Calculations on a surface O atom (bonded to Si, and to C of the adsorbate; 1.2 Å below the adsorbate-free surface's top heavy atom) beside reacted benzaldehyde (inserted into a surface Si-O bond) on surface of dried amorphous SiO2, with exposed Si atoms under strain and 1.4 free OH per square nanometre (at a coverage of 0.69/nm²) with r2SCAN+rVV10 (remark: one small patch, and a learned potential made the glass; the surface is metastable, as it has a lower form; other products may be lower) yield a length of the O–Si bond of 1.61 Å and an O–C bond length to the adsorbate of 1.44 Å.